Computed values

Within MS-B86bl, L12 TiRh3 is found to have a density of states within about 0.4 eV of the Fermi level of 0.844 states/eV per atom. triclinic CuPbF6 (space group P-1) was studied in r²SCAN, where its largest spin moment on one atom equals 0.837 μB. Within PET-MAD-S 1.6 (machine-learned potential), Sc2SbSe (space group Pmmn) is found to have a lowest optical phonon at the zone centre (negative if imaginary) of 74.36 cm⁻¹. Within rev-vdW-DF2, the (001) surface of Pd5Ag2 (space group C2/c) (7.1 Å film) is found to have a density of states within about 0.2 eV of the Fermi level of 1.643 states/eV per atom. Se substituting for S (site 1 of 2) in 4Hb-TaS2 (space group P63/mmc) (1 in 24) was studied in HSE06+D3(BJ), where its density of states within about 0.4 eV of the Fermi level equals 0.406 states/eV per atom. Within PET-OMat-S (machine-learned potential), tetragonal ordered InP0.5Sb0.5 (space group I-42d) is found to have an energy of formation of -0.15 eV per atom. Within r²SCAN, a neutral Ru vacancy (next to 6 Al, 6 Ru and 2 Ta) in TaRu6Al5 (space group Cmmm) (36-atom cell) is found to have a density of states within about 0.4 eV of the Fermi level of 0.592 states/eV per atom. Within HSE06, the (11-20) face of trigonal Ir2Rh7 (space group P-31m) (7.0 Å thick layer) is found to have a work function of 4.80 eV. A neutral Cs antisite on the Na site (Cs_{Na}) in monoclinic Cs2NaVO4 (space group P21/m) (supercell size: 32 atoms) was studied in HISS, where its calculated widest gap near the Fermi level equals 6.263 eV and its calculated gap between filled and empty levels equals 6.263 eV. The (101) face of tetragonal ordered Zr2Ge0.5Si0.5 (space group P4/mcc) (8.3 Å thick layer) was studied in HSE06, where its calculated band gap equals 0.00 eV. The (11-20) face of epsilon-indium(III) sulfide (6.6 Å thick layer) was studied in HSE12s, where its electron affinity equals 5.00 eV. A Hf-for-Ta substitution (Hf_{Ta}) in tetragonal Ti2TaSb (space group P42/mmc) (substituted fraction x = 1/8) was studied in MS-PBEl, where its density of states within about 0.4 eV of the Fermi level equals 1.248 states/eV per atom. Within TASK, Mo substituting for Fe (next to 3 Fe, 3 Ga and 6 Mn) in Mn5Fe5Ga2 (space group C2/m) (20% Mo) (remark: doubtful) is found to have a density of states within about 0.4 eV of the Fermi level of 0.654 states/eV per atom, a spin polarisation near the Fermi level of -28.75 %, a net spin moment of the cell of 25.42 μB and a largest spin moment on one atom of 3.377 μB. Within mBEEF, the (100) face of orthorhombic CsCuSe (space group Cmcm) (8.2 Å thick layer) (remark: doubtful: it includes the strain energy of another functional's geometry) is found to have a surface energy of 0.32 J/m². The (101) face of tetragonal Nb4CrSi3 (space group I4/mcm) (4.4 Å thick layer) was studied in PBEsol, where its mean distance to the nearest neighbour equals 2.476 Å, its distance between the film's outermost nuclei equals 2.962 Å and its shortest distance between two atoms equals 1.979 Å. The (110) face of tetragonal Ti2Ni (space group I4/mmm) (12.6 Å thick layer) was studied in PBEsol, where its density of states within about 0.2 eV of the Fermi level equals 1.052 states/eV per atom. Within EAM (force field), monoclinic PdAuAg4 (space group C2/m) is found to have a bulk modulus of 125 GPa. Within PBEsol, an In-for-Hf substitution (In_{Hf}) in cubic RaSrHfSnO6 (space group F-43m) (substituted fraction x = 1/4) (remark: doubtful: the cell isn't fully relaxed) is found to have a net spin moment of the cell of 0.005 μB and a largest spin moment on one atom of 0.001 μB. The (010) surface of Pd6Ag5Bi (space group Cmmm) (18.7 Å film) was studied in r2SCAN+rVV10, where its work function equals 4.68 eV. cubic Co3Si7 (space group Im-3m) was studied in SCAN+rVV10, where its calculated widest gap near the Fermi level equals 0.229 eV and its calculated gap between filled and empty levels equals 0.229 eV. The (100) face of tetragonal Ta4AlSi (space group I422) (6.2 Å thick layer) was studied in r2SCAN+SOC, where its surface energy equals 3.25 J/m². orthorhombic ordered Cd0.8Zn0.2Se0.4Te0.6 (space group Imm2) was studied in PBEsol, where its lowest optical phonon at the zone centre (negative if imaginary) equals 29.55 cm⁻¹. Within PBEsol, monoclinic ordered In2BiSe0.5S3.5 (space group Cm) is found to have an energy of formation of -0.43 eV per atom. Within PBEsol, monoclinic TaGaOCl4 (space group C2) (remark: doubtful: it includes the strain energy of another functional's geometry) is found to have an energy of formation of -1.59 eV per atom.